DFT results

Calculations on Sr4O3 in P-43m with GW (G0W0@HSE06) yield a theoretical energy band gap of 1.10 eV.
With HSEsol, we obtain for the (110) surface of VW8 in I4/mmm (13.3 Å film) a theoretical energy band gap of 0.00 eV.
With GAM, we obtain for a molybdenum-for-chromium substitution (Mo_Cr) in HfCrRuAl in F-43m (1 in 8) (remark: doubtful: the moment doesn't fit the electron count, so bands are partly filled on this k-mesh) a theoretical energy of the lowest unoccupied state relative to the highest occupied state of 0.000 eV.
With PET-OMAD-S (machine-learned potential), we obtain for Rh5Pt in P4/mmm an average volume per atom of 13.7 Å³ per atom.
With HSE06, we obtain for a neutral vacancy on the selenium sublattice (V_Se) (site 4 of 8) in Nb2WMoSe8 in P3m1 (36-atom cell, from the pure elements) (remark: doubtful: it includes the strain energy of another functional's geometry) an energy of formation of 3.65 eV.
With HSE06, we obtain for the (100) facet of SrAu2Zn2 in I4/mmm (8.4 Å film) (remark: doubtful) a density of electronic states g(E) within roughly 0.2 eV on either side of the Fermi level of 0.355 states/eV per atom.
With rVV10, we obtain for an iodine-for-selenium substitution (I_Se) (site 2 of 3) in monoclinic As2Se3 (1 in 24) (remark: doubtful: the moment doesn't fit the electron count, so bands are partly filled on this k-mesh) a net spin magnetization integrated over the cell of 0.779 μB and a largest atomic spin magnetic moment of 0.210 μB.
Calculations on a neutral Al interstitial in CoAl2 in P4/mmm (24-atom cell) with HSE12 yield a density of electronic states g(E) within roughly 0.4 eV on either side of the Fermi level of 0.302 states/eV per atom.